First-principles data

Task: estimate the EAM (force field) result for TaMo3Au2 (Amm2) (remark: doubtful: it relaxed to a cell whose proportions differ from the given one's by over 8%).
Answer: bulk elastic modulus 185 GPa

Q: What does HSE06 give for Ga4PN2Sb (P-4m2)?
A: The calculated band gap E_g is 0.00 eV.

Task: estimate the MACE-MPA-0 (machine-learned potential) result for Mn3ZnC (Pm-3m) (-1.2% biaxial strain in the (110) plane).
Answer: strain energy per atom 2.967 meV per atom and average in-plane normal stress (+ tensile, − compressive) -3.414 GPa

Q: What does PBEsol give for LuTaO4 (lutetium tantalate) (P2/c) (+2.4% uniaxial strain along [010]) (remark: without LO-TO splitting)?
A: The highest optical phonon frequency at Γ is 805 cm⁻¹.

Task: estimate the r²SCAN+rVV10 result for In2Ga2P3Sb (Cmm2).
Answer: orientationally averaged effective hole mass (harmonic average) 0.126 m₀

Q: What does PBEsol give for B4P2AsSb (R3m)?
A: The arithmetic mean of the Voigt and Reuss shear moduli is 124.2 GPa, the Young's modulus (Voigt–Reuss–Hill average) is 287.9 GPa, the elastic constant C11 is 315.3 GPa, the elastic constant C12 is 56.93 GPa and the elastic constant C13 is 43.21 GPa.

Task: estimate the PBEsol result for Ca2GeO4 (Fddd).
Answer: electron band mass 0.42 m₀

Q: What does r2SCAN give for BeCd4Se5 (I-4)?
A: The lowest optical phonon frequency at Γ (imaginary shown as negative) is 52.42 cm⁻¹, the average high-frequency dielectric constant is 6.385 and the n_∞ (orientational average) is 2.527.

Q: What does PET-OMAD-S (machine-learned potential) give for Ga2Al4P3As3 (P3m1) (remark: without LO-TO splitting)?
A: The highest optical phonon frequency at Γ is 441 cm⁻¹.

Task: estimate the LDA result for Ba4MgSn (P4/mmm).
Answer: density of states within about 0.2 eV of the Fermi energy 0.830 states/eV per atom

Q: What does r2SCAN give for Y3Sc2AlN6 (P3m1)?
A: The electron band mass is 0.26 m₀.

Task: estimate the PBEsol result for Na2Al2SSe3 (C2).
Answer: volume per atom 24.8 Å³/atom

Task: estimate the MACE-MPA-0 (machine-learned potential) result for TiZn2Sb (I-4m2).
Answer: arithmetic mean of the Voigt and Reuss shear moduli 59.13 GPa, Young's modulus (Voigt–Reuss–Hill average) 148.9 GPa, elastic constant C11 169.5 GPa, elastic constant C12 97.14 GPa, elastic constant C13 53.47 GPa and elastic constant C33 184.0 GPa

Task: estimate the r2SCAN result for Hf4Mn (I4/m) (on the lattice of Ta4Mn).
Answer: nearest-neighbor distance averaged over all atoms 2.609 Å and mean distance between the hafnium site and the 14 closest atoms 2.989 Å

Task: estimate the HSE06 result for K5ClI4 (Immm).
Answer: volume per atom 42.8 Å³/atom

Task: estimate the AM05 result for YAlO3 (yttrium orthoaluminate) (Imma) (-3% uniaxial strain along [100]).
Answer: calculated E_g^dir 4.319 eV

Task: estimate the MACE-MPA-0 (machine-learned potential) result for Mn2FeGe (F-43m).
Answer: lowest optical phonon frequency at Γ (imaginary shown as negative) 182.5 cm⁻¹

Task: estimate the PBEsol result for KNaLi2Be4Sb4 (C2/m).
Answer: transverse wave speed c_T in a polycrystalline solid 2.431 km/s and elastic Debye temperature θ_D 293.4 K

Q: What does PBEsol give for Al2BP3 (P3m1)?
A: The lowest optical phonon frequency at Γ (imaginary shown as negative) is 87.83 cm⁻¹, the directionally averaged lattice thermal conductivity κ_L at 300 K is 29.72 W/mK, the κ_ph(300 K) perpendicular to the c axis is 30.11 W/mK, the κ_ph ∥ c at 300 K is 28.94 W/mK and the κ_l,avg (300 K, no isotope scattering) is 29.85 W/mK.

Q: What does HSE06 give for Cs2SrCdBr6 (Fm-3m)?
A: The density is 4.077 g/cm3, the nearest-neighbor distance averaged over all atoms is 3.060 Å, the lattice parameter a is 11.55 Å and the mean distance between the strontium site and the 6 closest atoms is 2.997 Å.

Q: What does r2SCAN give for Pd2AgB (R3m)?
A: The in-plane ρ_0 × λ (⊥ c) is 15.24 10⁻¹⁶ Ω m² and the ρλ along the c-axis is 11.84 10⁻¹⁶ Ω m².

Q: What does optB88-vdW give for Hf2NbRu2Cu (P4mm)?
A: The calculated band gap E_g is 0.00 eV.

Q: What does r²SCANh give for Mg2Hg2Se3Te (R3m) (-1% biaxial strain in the (11-20) plane)?
A: The calculated band gap E_g is 0.85 eV.

Task: estimate the HSE06 result for Nb3VP4 (P3m1).
Answer: bulk elastic modulus 191 GPa